At the DFT (r2SCAN) level, a Zr dopant on a Mg site (ZrMg) in magnesium oxide (charge +2) (remark: such values missed their lab check, which had only other elements; the frozen core may make Mg's shifts 10 to 20% too large) shows a Mg 2p core-electron binding energy shift ΔCEBE referenced to defect-free bulk (initial-state model, mean of 9 atoms at a distance of 3.1 Å from the defect centre) of 0.92 eV.